Calculated properties

r2SCAN gives tetragonal La₂ZrAu₃Al₄ (P4̄m2, No. 115) a states at the Fermi level per eV per atom of its element (La 5d) of 0.69, a states at the Fermi level per eV per atom of its element (La 4f) of 0.090, a states at the Fermi level per eV per atom of its element (Zr 4d) of 1.20, a states at the Fermi level per eV per atom of its element (Au 5d) of 0.11 and a states at the Fermi level per eV per atom of its element (Al 3p) of 0.45.
r2SCAN predicts that monoclinic La₂Pd₂Ge (C2/c, No. 15) has a states at the Fermi level per eV per atom of its element (La 5d) of 0.34, a states at the Fermi level per eV per atom of its element (La 4f) of 0.034, a states at the Fermi level per eV per atom of its element (Pd 4d) of 0.084, a states at the Fermi level per eV per atom of its element (Ge 4s) of 0.012 and a states at the Fermi level per eV per atom of its element (Ge 4p) of 0.17.
r2SCAN gives tetragonal Mn₅Pd₄Au (P4/mmm, No. 123) a states at the Fermi level per eV per atom of its element (Mn 3d) of 0.12, a states at the Fermi level per eV per atom of its element (Pd 4d) of 0.047 and a states at the Fermi level per eV per atom of its element (Au 5d) of 0.11.
r2SCAN predicts that cubic MnAgAu₂ (Fm3̄m, No. 225) has a states at the Fermi level per eV per atom of its element (Mn 3d) of 0.27, a states at the Fermi level per eV per atom of its element (Ag 4d) of 0.038 and a states at the Fermi level per eV per atom of its element (Au 5d) of 0.050.
r2SCAN gives triclinic Ti₄Ta₂Nb (P1̄, No. 2) a states at the Fermi level per eV per atom of its element (Ti 3d) of 1.34, a states at the Fermi level per eV per atom of its element (Ta 5d) of 0.99 and a states at the Fermi level per eV per atom of its element (Nb 4d) of 1.02.
r2SCAN predicts that monoclinic Sc₂CuSi₂ (C2/m, No. 12) has a states at the Fermi level per eV per atom of its element (Sc 3d) of 0.96, a states at the Fermi level per eV per atom of its element (Cu 3d) of 0.10 and a states at the Fermi level per eV per atom of its element (Si 3p) of 0.19.
r2SCAN gives Mg2Ir2Ge (Immm) a states at the Fermi level per eV per atom of its element (Ir 5d) of 0.51, a states at the Fermi level per eV per atom of its element (Ge 4s) of 0.063 and a states at the Fermi level per eV per atom of its element (Ge 4p) of 0.30.
r2SCAN gives orthorhombic NbRhPt₃ (Cmcm, No. 63) a states at the Fermi level per eV per atom of its element (Nb 4d) of 0.42, a states at the Fermi level per eV per atom of its element (Rh 4d) of 1.30 and a states at the Fermi level per eV per atom of its element (Pt 5d) of 0.69.
r2SCAN predicts that tetragonal La₂RhCu₄Ga₃ (P4̄m2, No. 115) has a states at the Fermi level per eV per atom of its element (La 5d) of 0.77, a states at the Fermi level per eV per atom of its element (La 4f) of 0.10, a states at the Fermi level per eV per atom of its element (Rh 4d) of 0.79, a states at the Fermi level per eV per atom of its element (Cu 3d) of 0.15, a states at the Fermi level per eV per atom of its element (Ga 4s) of 0.072 and a states at the Fermi level per eV per atom of its element (Ga 4p) of 0.66.
r2SCAN gives tetragonal LaAgAl₆ (P4/mmm, No. 123) a states at the Fermi level per eV per atom of its element (La 5d) of 0.29, a states at the Fermi level per eV per atom of its element (La 4f) of 0.15, a states at the Fermi level per eV per atom of its element (Ag 4d) of 0.043 and a states at the Fermi level per eV per atom of its element (Al 3p) of 0.17.
r2SCAN gives monoclinic TaCoPd (C2/m, No. 12) a states at the Fermi level per eV per atom of its element (Ta 5d) of 0.39, a states at the Fermi level per eV per atom of its element (Co 3d) of 0.25 and a states at the Fermi level per eV per atom of its element (Pd 4d) of 0.10.
r2SCAN predicts that tetragonal PdCu₄Al₅ (P4/mmm, No. 123) has a states at the Fermi level per eV per atom of its element (Pd 4d) of 0.098, a states at the Fermi level per eV per atom of its element (Cu 3d) of 0.064 and a states at the Fermi level per eV per atom of its element (Al 3p) of 0.19.